r²SCAN gives TaMoIrPt (Pmmm) a nearest-neighbour Ir–Pt distance of 2.78 angstrom and a nearest-neighbour Ta–Mo distance of 2.78 angstrom.